Simulation summary

WNiBe (space group Cmcm) / r2SCAN / density 12.51 g/cm³ / energy above competing phases 103 meV/atom / cohesive energy 5.68 eV/atom / states at Fermi level 0.89 per eV per atom